Computed values

PBE gives orthorhombic TaW4 [Fmmm] a heat of formation of 0.0 eV/atom.

PBE predicts that rhombohedral Ga2Al2SbAs3 [R3m] has a bulk modulus of 59 GPa.